When NiPt$_2$Hf$_3$Si$_3$ (P3m1) is calculated with PET-OMat-S (machine-learned potential), the cell volume per atom is 18.0 Å³ per atom.